First-principles data

formula & space group & system & method & remark & result \\
\hline
tetragonal (P42/nmc) HfO2 co-doped with 3.12 at.% Gd and 3.12 at.% Ta (cation basis) & - & stress-free, one quasi-random Hf30GdTaO64 cell & r²SCAN+rVV10 & the atoms moved further after the cell was relaxed, which leaves some stress & ECN(Gd) 7.7; average bond length of Gd 2.325 Å; ECN(Hf) 6.5; average bond length of Hf 2.130 Å; ECN(Ta) 5.4; average bond length of Ta 1.986 Å \\
otherwise clean germanium(001)-2×1 with one carbon atom bonded to the first atom as its dimer partner & - & reaction H* + H* → H2(g) (recombinative desorption) at neighbouring atoms of two dimers in one row (Ge-H and Ge-H), 2.56 nm² cell & RPBE//r²SCAN+rVV10 & not checked against measurements & reaction energy ΔEr to the isolated products 0.33 eV \\
low-cristobalite SiO2 (101) facet terminated by single silanols at 4.9/nm² & - & Zr atom (in C4H13N2OZr; bonded to 2 N and O, and to 2 O of the surface) of the adsorbed product of the step O-Zr(NMe2)3* + H2O → O-Zr(NMe2)2(OH)* + HNMe2 (earlier: Zr(NMe2)4 binds at O-H and loses NMe2 as HNMe2), coverage 0.61 per nm² & r²SCAN ΔSCF on r²SCAN+rVV10 geometries & its lab check passed, but had no case like this; its calibration, in a metal, may not carry over; the product may have lower forms; less sure for a transition metal in a compound & BE(Zr 3d5/2) relative to E_vac of the surface prior to adsorption (single-line experimental calibration) 187.04 eV \\
reaction Rh(Me-amd)(CO)2* + H* → Rh(CO)2* + HMe-amd* on Si-terminated MnP-type RhSi(011) (axes b < a < c) & - & HMe-amd: N,N'-dimethylacetamidine, Me-amd: N,N'-dimethylacetamidinate & harmonic transition-state theory on optB88-vdW//rev-vdW-DF2 & the same calculation in rev-vdW-DF2 missed its lab check on barriers & lg(kf/s⁻¹) at 200 °C, site-normalised, unit coverages 6.6; lg(kf/s⁻¹) at 300 °C, site-normalised, unit coverages 7.6; lg(kf/s⁻¹) at 400 °C, site-normalised, unit coverages 8.4; log10 of the reverse rate constant in s⁻¹ at 300 °C, per site at unit coverages 2.5 \\
low-density a-InGaZnO4 (ρ = 5.24 g/cm³) & - & O atom (bonded to 2 Ga and 1 Zn at 1.87 to 2.02 Å), defect-free, quenched sample 4 & HSE06 on r²SCAN geometries & such values missed their lab check; a learned potential made the glass & ¹⁷O QCC (C_Q) 4.54 MHz \\
wurtzite GaN & P63mc & magnesium-for-gallium substitution neighboring a nitrogen vacancy defect, in its lowest form at each charge & r2SCAN meta-GGA & not checked against measurements & P_min (q = 0), lowest principal value of the elastic dipole tensor Pij (P > 0 for expansion) 0.3 eV; median of the three elastic dipole tensor eigenvalues for the defect with charge 0 (positive when the crystal tends to expand) 0.3 eV; P1 in the 0 charge state (elastic dipole principal values ordered P1 ≥ P2 ≥ P3, positive for dilatation of the crystal) 0.6 eV \\
Rh8Zn5B4 & Cmmm & r2SCAN structure, axes c < a < b & r²SCAN + spin-orbit coupling + Boltzmann transport with a constant mean free path & the same calculation in r2SCAN missed its lab check; so anisotropic that a polycrystal's value can lie far from the mean & Hall carrier density at 295 K from the absolute value of the average Hall coefficient 4.23 ×10²² cm⁻³; Hall mobility at 295 K divided by the mean free path in nm 0.777 cm²/Vs \\
gaseous MoCl(NCMe) & - & name: (acetonitrile)chloromolybdenum & ωB97M-V without VV10//ωB97X-D3(BJ) & not checked against measurements; a ground state's spin is unsure & electronic contribution to the mean static polarizability 15.7 Å3 \\
a-SiN:H with 20 at.% H (Si44N62H26 model) & - & reaction Si-H + HF → Si-F + H2 of one molecule with one Si-H bond, at one 1.48 Å bond picked for a low transition state, with the attacked Si bonded to H at 1.48, N at 1.71, N at 1.76 and N at 1.79 Å, and the leaving H to 1 Si, at the transition state & r²SCAN+rVV10 & the glass is a bond-switching model; other bonds change too; the highest of 2 saddles; a higher saddle may lie on the way & imaginary frequency ωi of the unstable mode in an otherwise rigid glass 186 cm⁻¹; r(Si_attacked–H_leaving) 1.98 Å; distance between the attacked Si and the F of the molecule 3.62 Å; separation between the incoming molecule's F and the transferred H 1.59 Å; distance d between the departing hydrogen and the hydrogen being transferred 0.80 Å \\
the reaction SiHOH* → OH* + SiH* on Si-terminated tetragonal MoSi2(112) & - & - & rev-vdW-DF2 & not checked against measurements; the surface itself rearranges & ΔrE for separately adsorbed species -0.31 eV \\
bare Ru(0001) & - & reaction [C4H10O3P]H* + Hf(NMe2)4 → [C4H10O3P]Hf(NMe2)3* + HNMe2 (Hf(NMe2)4 = tetrakis(dimethylamido)hafnium) at a full inhibitor layer of butylphosphonic acid (bound by BuPO3H2 → PC4H10O3* + ½ H2; 5.7 per nm²), less one molecule per cell,, 1.57 nm² cell & optB88-vdW//r²SCAN+rVV10 & not checked against measurements; a chelated product may be lower; a product has no bond to the surface, and might desorb; the reference layer relaxed to a lower form; the separated products may be too high & reaction energy including product desorption, relative to the separated reactants -0.27 eV \\
H3O⁺-mediated Si–N bond hydrolysis in Si(NH2)3–NHBH2 (SiBN cluster model) in aqueous solution & - & 3 further explicit waters, etchant at 1 mol/L, associative path & r²SCAN-D4/SMD//B3LYP-D4 & this method missed its lab check & G(INT3, adduct) − G(separated reactants) at 25 °C -108.7 kJ mol⁻¹; Gibbs energy of the fourth transition state relative to the separated reactants (Si-N breaks and 3 H transfers, 25 °C) -1.2 kJ/mol; Gibbs energy ΔG of the post-reactive complex relative to the reactants at infinite separation (25 °C) -129.5 kJ mol⁻¹ \\
gas-phase reaction Bi(tBu)3 → Bi(tBu)2 + tBu & - & - & a collision-limit estimate on PBE0-D3(BJ) & not checked against measurements & upper-bound log10 k(p→∞) at 200 °C, with k in s⁻¹ 4.0; upper-bound log10 k(p→∞) at 300 °C, with k in s⁻¹ 6.9; upper-bound log10 k(p→∞) at 400 °C, with k in s⁻¹ 9.0 \\
aqueous [SnCl4]²⁻ & - & distorted seesaw, singlet & ωB97M-V/SMD//B3LYP-D4 with no outer waters & - & IAO-derived charge on the tin atom 0.75 e; mean IAO ligand charge ⟨q(Cl)⟩ -0.69 e \\
N2H4 adsorbate on a clean CoSi2(111) substrate ending in a Si/Co/Si trilayer & - & coverage 0.91 per nm², intact & r²SCAN+rVV10 & - & surface deformation energy 0.05 eV; deformation energy of the adsorbate 0.15 eV; interaction term of the adsorption energy, with adsorbate and surface in their deformed geometries -1.72 eV; Ec^nl contribution to E_ads -0.23 eV; adsorption-induced change in zero-point energy 0.09 eV; highest harmonic wavenumber of the adsorbate 3456 cm⁻¹ \\
wurtzite AlN alloyed with Sr and Hf at 25% and 25% of the cation sites, respectively & - & stress-free, one quasi-random Al24Sr12Hf12N48 cell & DFT-LDA & the same calculation in r2SCAN+rVV10 missed its lab check & electronic dielectric constant in the basal plane 6.00; εzz^∞ (z ∥ c) 6.12 \\